Calculated properties

With HSE06+D3(BJ), we obtain for a neutral molybdenum vacancy (next to 4 Se and 2 Te) in WMo3Se7Te (space group No. 6) (24 atoms per supercell, pure elements as reference) (remark: doubtful: it includes the strain energy of another functional's geometry) a formation enthalpy of 5.28 eV.
With r²SCAN, we obtain for neutral interstitial potassium in K2SrSnBr6 (space group No. 146) (cell size N_atoms = 30) a M_tot per cell of 1 μ_B and a max. atomic spin moment ms of 0.398 μ_B.
With r2SCAN+D3(BJ), we obtain for an indium dopant on a molybdenum site (site 1 of 2) in TaMo3Se6Te2 (space group No. 187) (sublattice concentration 1/12) (remark: doubtful: the cells may differ in a second way, such as a distortion that only some of them made, so their differences needn't come from the stated change) a N(E) within ~0.4 eV of EF of 0.403 states/eV per atom.
Calculations on tantalum digermanide (TaGe2) (space group No. 69) with GGA-PBEsol yield a N(E) within ~0.4 eV of EF of 0.279 states/eV per atom.
Calculations on a gallium dopant on an aluminum site in LaNiAl (space group No. 14) (sublattice concentration 1/8) with HSE yield a N(E) within ~0.4 eV of EF of 0.393 states/eV per atom.
With vdW-DF2, we obtain for the (100) surface of La2Rh2Pd (space group Immm) (4.6 Å film) (remark: doubtful: it includes the strain energy of another functional's geometry) an E_surf of 0.84 J m⁻².
Calculations on Au substituting for Mg (site 4 of 5) in Mg12In3Ga (space group P4/mmm) (1 in 48) with MACE-MPA-0 (machine-learned potential) yield a substitutional energy of -0.79 eV.
Calculations on an arsenic dopant on a selenium site (site 2 of 2) in W2SSe2Te (space group No. 156) (sublattice concentration 1/8) with rev-vdW-DF2 yield a calculated widest band gap in the vicinity of the Fermi level of 0.589 eV and a calculated HOMO-LUMO gap of 0.000 eV.
With HSE12, we obtain for RbCaCO3F (space group P-6m2) a calculated minimum direct band gap of 6.605 eV.
Calculations on a neutral gallium-on-lanthanum antisite in LaGaSe2 (space group No. 26) (32 atoms per supercell, pure elements as reference) with r²SCAN yield a formation enthalpy of 5.86 eV.
With GGA-PBEsol, we obtain for Nb3Ti5C8 (space group No. 160) a N(E) within ~0.4 eV of EF of 0.271 states/eV per atom.
With MS-B86bl, we obtain for a neutral gallium-on-iridium antisite (site 3 of 3) in Ca2Ir4ZnGa3 (space group No. 115) (30 atoms per supercell, pure elements as reference) (remark: doubtful: it includes the strain energy of another functional's geometry) a formation enthalpy of 0.30 eV.